First-principles data

| Formula | Space group | Case | Theory | Result | observed |
|---|---|---|---|---|---|
| tetragonal NbO$_6$Sr$_2$Ti | P4/mmm | - | SevenNet-l3i5 (machine-learned potential) | elastic stiffness coefficient c$_{44}$ 67.24 GPa | - |
| tetragonal In$_3$PSb$_2$ | I$\bar{4}$m2 | - | SevenNet-0 (machine-learned potential) | elastic stiffness coefficient c$_{44}$ 15.23 GPa; Poisson's ratio from the Hill-averaged bulk and shear moduli 0.357; empirical Vickers hardness estimate 1.901 GPa; aggregate compressional wave velocity V$_P$ 3.301 km/s; shear sound speed (polycrystalline) 1.556 km/s; θ$_D$ from the mean sound velocity 162.6 K | - |
| In6P3As2Sb | P-4m2 | - | SevenNet-l3i5 (machine-learned potential) | elastic stiffness coefficient c$_{44}$ 28.86 GPa; Poisson's ratio from the Hill-averaged bulk and shear moduli 0.283; empirical Vickers hardness estimate 3.676 GPa; aggregate compressional wave velocity V$_P$ 4.009 km/s; shear sound speed (polycrystalline) 2.206 km/s; θ$_D$ from the mean sound velocity 237.9 K | - |
| Nb8C5 | R-3m | - | SevenNet-l3i5 (machine-learned potential) | elastic stiffness coefficient c$_{44}$ 79.90 GPa; Poisson's ratio from the Hill-averaged bulk and shear moduli 0.302; aggregate compressional wave velocity V$_P$ 6.330 km/s; shear sound speed (polycrystalline) 3.371 km/s; θ$_D$ from the mean sound velocity 469.4 K | - |
| trigonal AlGaNP | P3m1 | - | SevenNet-0 (machine-learned potential) | elastic stiffness coefficient c$_{44}$ 29.66 GPa | - |
| rhombohedral BiLuPY | R3m | - | MACE-MPA-0 (machine-learned potential) | elastic stiffness coefficient c$_{44}$ 55.39 GPa; Poisson's ratio from the Hill-averaged bulk and shear moduli 0.291; aggregate compressional wave velocity V$_P$ 3.692 km/s; shear sound speed (polycrystalline) 2.005 km/s; θ$_D$ from the mean sound velocity 225.1 K | - |
| tetragonal MgNaSb | P4/nmm | - | PET-MAD-S 1.6 (machine-learned potential) | elastic stiffness coefficient c$_{44}$ 24.44 GPa; Poisson's ratio from the Hill-averaged bulk and shear moduli 0.188; aggregate compressional wave velocity V$_P$ 4.158 km/s; shear sound speed (polycrystalline) 2.578 km/s; θ$_D$ from the mean sound velocity 281.3 K | - |
| hexagonal CIn$_2$O | P$\bar{6}$m2 | - | MACE-MPA-0 (machine-learned potential) | elastic stiffness coefficient c$_{44}$ 47.39 GPa; Poisson's ratio from the Hill-averaged bulk and shear moduli 0.354; aggregate compressional wave velocity V$_P$ 4.497 km/s; shear sound speed (polycrystalline) 2.135 km/s; θ$_D$ from the mean sound velocity 285.7 K | - |
| hexagonal ordered Na$_{0.5}$Li$_{0.5}$S | P6$_3$/mmc | - | DFT-LDA | elastic stiffness coefficient c$_{44}$ -0.56 GPa | - |
| fcc elemental ruthenium | - | - | RPBE | elastic stiffness coefficient c$_{44}$ 240.1 GPa; Poisson's ratio from the Hill-averaged bulk and shear moduli 0.241; aggregate compressional wave velocity V$_P$ 6.683 km/s; shear sound speed (polycrystalline) 3.905 km/s; θ$_D$ from the mean sound velocity 535.0 K | Ru (P63/mmc): longitudinal speed of sound = 6.728 km/s (polycrystal, 293 K), Debye temperature = 600 K (0 K); Ru (hcp, P63/mmc): Poisson's ratio = 0.251, transverse speed of sound = 3740 m/s |
| trigonal Ga$_5$InP$_6$ | P3m1 | - | GFN1-xTB (tight binding) | elastic stiffness coefficient c$_{44}$ 29.92 GPa; Poisson's ratio from the Hill-averaged bulk and shear moduli 0.285; empirical Vickers hardness estimate 5.390 GPa; aggregate compressional wave velocity V$_P$ 5.507 km/s; shear sound speed (polycrystalline) 3.018 km/s; θ$_D$ from the mean sound velocity 352.6 K | - |
| trigonal AsGa$_3$In$_2$N$_6$ | P3m1 | - | PET-OMAD-S (machine-learned potential) | elastic stiffness coefficient c$_{44}$ 50.63 GPa; Poisson's ratio from the Hill-averaged bulk and shear moduli 0.356; aggregate compressional wave velocity V$_P$ 5.686 km/s; shear sound speed (polycrystalline) 2.688 km/s; θ$_D$ from the mean sound velocity 380.6 K | - |
| rhombohedral Li$_2$O$_6$WZr | R3 | - | PET-OMat-S+D3(BJ) (machine-learned potential) | elastic stiffness coefficient c$_{44}$ 83.47 GPa; Poisson's ratio from the Hill-averaged bulk and shear moduli 0.239; aggregate compressional wave velocity V$_P$ 6.191 km/s; shear sound speed (polycrystalline) 3.623 km/s; θ$_D$ from the mean sound velocity 540.7 K | - |
| trigonal Au$_3$IPRb | P3m1 | - | PET-OMat-S (machine-learned potential) | elastic stiffness coefficient c$_{44}$ 5.75 GPa | - |
| Ga4Al2P3As3 | P3m1 | on the lattice of In4Al2P3As3 | SevenNet-l3i5 (machine-learned potential) | elastic stiffness coefficient c$_{44}$ 31.00 GPa; Poisson's ratio from the Hill-averaged bulk and shear moduli 0.106; aggregate compressional wave velocity V$_P$ 4.663 km/s; shear sound speed (polycrystalline) 3.096 km/s; θ$_D$ from the mean sound velocity 340.1 K | - |
| trigonal ordered Cd$_{0.375}$Mg$_{0.625}$S | P3m1 | - | PET-MAD-S 1.6 (machine-learned potential) | elastic stiffness coefficient c$_{44}$ 16.03 GPa | - |